When gaseous AsH2(NHMe) (name: (methylamino)arsine) is calculated with ωB97X-D3(BJ), the min. As-H distance (centre to ligand) is 1.520 Å, the max. central atom-ligand distance d(As-H) is 1.534 Å, the R_As–N is 1.840 Å, the hydrogen–arsenic–hydrogen angle is 91 degrees, the smallest angle subtended at arsenic by its hydrogen and nitrogen neighbours is 95 degrees and the widest angle at arsenic between As–H and As–N bonds is 100 degrees.